{"compound": "bare NiSi (010) substrate (Pnma axes, b < a, c)", "system": "surface Ni atom (bonded to 4 Si, and to As of the adsorbate; 0.1 Å above the adsorbate-free surface's top heavy atom) beside reacted AsH3 (split into AsH (on Ni and Si) and 2 × H (on Si)), adsorption density 0.89 nm⁻²", "method": "r2SCAN ΔSCF on r2SCAN+rVV10 geometries", "remark": "its lab check passed, but had no case like this; the thin slab distorts; the surface is metastable, as it has a lower form; its calibration, in a metal, may not carry over; other products may be lower", "Ni 2p3/2 core-level binding energy (CLBE, Fermi-level reference, aligned to one measured peak) [eV]": 853.09}
{"compound": "bare NiAl (110) substrate", "system": "surface Ni atom (bonded to 6 Al and 4 Ni, and to I of the adsorbate; level with the adsorbate-free surface's top heavy atom) beside intact adsorbed SiI4, adsorption density 1.08 nm⁻²", "method": "r2SCAN ΔSCF on r2SCAN+rVV10 geometries", "remark": "its lab check passed, but had no case like this; at best metastable, as a reacted form is lower", "Ni 2p3/2 core-level binding energy (CLBE, Fermi-level reference, aligned to one measured peak) [eV]": 852.62, "Ni 2p3/2 binding energy shift relative to the substrate peak [eV]": -0.25, "Ni 2p3/2 BE shift from the substrate line (initial-state part only) [eV]": -0.15, "final-state component of the Ni 2p3/2 CLS (referenced to the substrate line) [eV]": -0.10}